Computed values

Within r2SCAN on HSE06 geometries, a complex of Li at the Ga position and S at the O position in monoclinic gallium oxide (charge +1, spin 1/2, on the Ga site with 4 O at a mean 1.84 Å and the O site with 3 Ga at a mean 1.91 Å, about C1 symmetry, nucleus: Ga with 5 O at 1.93 to 2.07 Å and 1 S at 2.38 Å, 2.38 Å from the atom with the most spin) (remark: this charge is never the stable one; the sign means little, as η is near 1) is found to have a ⁶⁹Ga nuclear quadrupole coupling eQV_zz/h of 9.11 MHz.
Within PBEsol on HSE06 geometries, a complex of As at the N position and As at the N position in wurtzite gallium nitride in P6₃mc, hexagonal (charge +1, spin 1/2, about Cs symmetry, nucleus: Ga with 3 N at 1.92 to 1.93 Å and 1 As at 2.28 Å, 2.28 Å from the atom with the most spin, mean of 2 alike) is found to have a ⁶⁹Ga nuclear quadrupole coupling eQV_zz/h of 12.3 MHz and a net unpaired spin inside the atomic Voronoi polyhedron of 0.003 electrons.